Calculated properties

With DFT-r2SCAN, we obtain for Mo3S4 on InAs(001) an interface energy of 0.50 J/m².
With r2SCAN+rVV10, we obtain for P2/c ScNbO4(110) on F-43m BN(110) a work of separation of 1.78 J/m², a shortest distance across of 1.48 Å and an interface dipole of -1.73 eV.
Calculations on InP/GaP0.4375Sb0.5625 on In0.5625Al0.4375As(001) with HSE06 with spin–orbit coupling yield an electron barrier from the first layer into the second of 0.378 eV, a hole barrier from the first layer into the second of -0.768 eV, a calculated first layer's gap of 1.355 eV and a calculated second layer's gap of 0.965 eV.
With r2SCAN with HSE06 band edges, we obtain for a crystalline TaWN2 electrode on a-Al2O3, interfacial oxygen 4.5 nm⁻² (remark: a learned potential made the glass; doubtful) a hole barrier of 3.657 eV.